Calculated properties

According to GGA-PBEsol, the band of the bend of OH bonded to Si (mixed with the Si-O stretch of OH bonded to Si; motion of the slab's own bonds; the 3rd highest in wavenumber of 3 such; one mode per cell) at the reacting site before the step O-Ru(C5H5)(CO)2* + H2O → O-Ru(OH)(CO)2* + CpH (earlier: RuCpEt(CO)2 binds at O-H and loses Et as C2H6) on α-cristobalite SiO2(101) with 4.9 single silanols per nm² (1.6 nm² cell) (remark: such values missed their lab check in r2SCAN+rVV10) has a harmonic vibrational wavenumber ν̃ of 862 cm⁻¹.
At the r²SCAN+rVV10 level, polar orthorhombic (Pca21) Hf0.5Zr0.5O2 with Ga on 3.12% of the cation sites and P on 3.12% of the cation sites (stress-free, one quasi-random Hf15Zr15GaPO64 cell, uniform polarization reversal through the tetragonal structure) (remark: the tetragonal structure is distorted) shows a volume per cation at the transition state of 33.45 Å3 and a calculated bandgap (at the transition state) of 4.52 eV.